Simulation summary

| formula | symmetry | case | functional | remark | total magnetic moment per atom [μB/atom] | expt. |
|---|---|---|---|---|---|---|
| MoSn2S6 | C2/m | sheet, 2 layers | r²SCAN+rVV10 | - | 0.00 | - |
| L12 Fe3Ge(111) | - | 6.3 Å thick film | DFT-LDA | - | 1.74 | - |
| tetragonal Ca2VTaO6 | P4/mmm | - | DFT-LDA | - | 0.17 | - |
| CoPdNi | - | (11-20) film, about 8 Å thick | r2SCAN meta-GGA | - | 1.03 | - |
| cubic Co2FeAl | Fm-3m | - | DFT-LDA | - | 1.21 | saturation moment per atom = 1.32 μB (L2_1, 4 K) |
| monoclinic cobalt monoaluminide (CoAl) | C2/m | (001) surface plane, 7.8 Å thick film | DFT (PBEsol) | - | 0.16 | - |
| hcp nickel(0001) | - | 6.1 Å thick film | DFT (PBE) | doubtful | 0.63 | - |
| SnGeCr2Te6 | - | two-dimensional structure | DFT (PBE) | - | 0.60 | - |
| CdI2-type vanadium(IV) telluride | - | two-dimensional structure, layer number N = 1 | PBE+D3(BJ) | - | 0.25 | - |
| tetragonal CsMn2P2(101) | I4/mmm | 10.9 Å thick film | DFT (PBEsol) | - | 0.87 | - |
| manganous oxide (MnO) | - | slab model of the (110) surface, ~9 Å thick, outermost Mn replaced by Fe | DFT (PBEsol) | - | 2.07 | - |
| palladium (Pd) | - | slab model of the (311) surface, ~10 Å thick, outermost Pd replaced by Fe | DFT (PBEsol) | - | 0.99 | - |
| CdCl2-type nickelous iodide | - | - | DFT (PBEsol) | not the ground state | 0.66 | - |
| hexagonal vanadium disilicide(0001) | - | 8.5 Å thick film | r2SCAN meta-GGA | - | 0.29 | - |
| monoclinic RuCoGeSi | P2_1 | - | DFT (PBEsol) | - | 0.22 | - |
| B20 iron monosilicide(001) | - | 8.8 Å thick film | r2SCAN meta-GGA | - | 0.77 | - |